Crystal	Symmetry	Case	Functional	Result
Bi3N8V3	Pm, #6	-	GGA-PBE	shortest center-to-vertex distance in the Bi coordination polyhedron 2.200 angstrom; longest Bi–neighbour distance in the first coordination sphere 2.324 angstrom
AgSn2	Fm-3m	-	PW91	cell volume per atom 26.3 Å³/atom
CsI5PbSn	Fmmm, #69	+1% uniaxial strain along [010]	PET-OMAD-S (machine-learned potential)	cell volume per atom 39.1 Å³/atom
Br8Ca5Cl2	P4/n, #85	on the lattice of Sr5Cl2Br8	GGA-PBE	calculated band gap E_g 4.28 eV